Simulation summary

Calculations on Ba2RuNbO6 (No. 123) with DFT (PBEsol) yield a formation energy of -2.54 eV per atom.
Calculations on ordered Ta1.5Nb0.5S5 (No. 99) with DFT (PBE) yield a formation energy of -0.54 eV per atom.
With DFT (PBE), we obtain for Ge2ZrSiO6 (No. 25) (remark: doubtful: it includes the strain energy of another functional's geometry) a formation energy of -2.03 eV per atom.
With DFT (PBE), we obtain for Y2Co5Si4 (No. 64) a formation energy of -0.71 eV per atom.
With PBE+D3(BJ), we obtain for BiAlPAs (No. 156) a formation energy of -0.04 eV per atom.
Calculations on Y3Sc4AlN8 (No. 6) with DFT (PBE) yield a formation energy of -1.65 eV per atom.
Calculations on ordered InSb0.25P0.75 (No. 215) with PET-OMAD-S (machine-learned potential) yield a formation energy of -0.14 eV per atom.
With rev-vdW-DF2, we obtain for ordered In0.5Ga0.5P0.75Sb0.25 (No. 156) a formation energy of -0.14 eV per atom.
Calculations on InGa2As3 (No. 156) with DFT (PBE) (remark: doubtful: it includes the strain energy of another functional's geometry) yield a formation energy of -0.27 eV per atom.
With revPBE, we obtain for CuGaOSe (R3m) (remark: doubtful: it includes the strain energy of another functional's geometry) a formation energy of -0.48 eV per atom.
Calculations on SrAuMnAs2 (No. 119) with DFT (PBEsol) yield a formation energy of -0.50 eV per atom.
With SevenNet-l3i5 (machine-learned potential), we obtain for ordered Al0.25Ga0.75P0.5Sb0.5 (No. 8) (remark: doubtful: it includes the strain energy of another functional's geometry) a formation energy of 0.00 eV per atom.
Calculations on LaLuNb2O8 (No. 82) with RPBE (remark: doubtful: it includes the strain energy of another functional's geometry) yield a formation energy of -2.99 eV per atom.
With r2SCAN+D3(BJ), we obtain for AuPF4 (No. 65) a formation energy of -1.29 eV per atom.
Calculations on trogtalite (CoSe2) with DFT (PBE) (remark: doubtful: it includes the strain energy of another functional's geometry) yield a formation energy of -0.26 eV per atom. Experimentally, it has a formation enthalpy of -105.5 kJ/mol (298.15 K, selected mean of calorimetric and electrochemical cell values).
Calculations on C15 LaPt2 (Fd-3m) with PET-MAD-S 1.6 (machine-learned potential) yield a formation energy of -1.14 eV per atom.
With SevenNet-l3i5 (machine-learned potential), we obtain for CoAgCu2 (No. 160) a formation energy of 0.21 eV per atom.
With PET-OMat-S (machine-learned potential), we obtain for MnFePt3Ni3 (No. 115) a formation energy of -0.23 eV per atom.
With DFT (PBE), we obtain for Zn3S2Te (No. 156) a formation energy of -0.63 eV per atom.
With DFT (r2SCAN), we obtain for HfTaC2 (No. 123) a formation energy of -0.98 eV per atom.
With MACE-MPA-0+D3(BJ) (machine-learned potential), we obtain for ordered Mg0.5Zn0.5Te (No. 156) a formation energy of -0.58 eV per atom.
Calculations on TaCrMoC3 (P3m1) with MACE-MPA-0 (machine-learned potential) yield a formation energy of -0.15 eV per atom.
Calculations on RbNa2MnF5 (No. 127) with PBE+U yield a formation energy of -2.81 eV per atom.
With DFT (PBE), we obtain for Ru2Cu5Al5 (No. 146) a formation energy of -0.20 eV per atom.